DFT results

1. uncovered (111) face of platinum, surface Pt atom (bonded to 9 Pt, and to Si of the adsorbate; 0.1 Å above the adsorbate-free surface's top heavy atom) beside reacted Si2H6 (split into 2 × SiH (on Pt) and 4 × H (on Pt)), coverage 0.94 per nm²: r2SCAN+rVV10 (remark: other products may be lower) length of the shortest platinum–platinum bond 2.65 Å, longest Pt–Pt bond length 2.97 Å, surface–adsorbate Pt–Si bond length 2.25 Å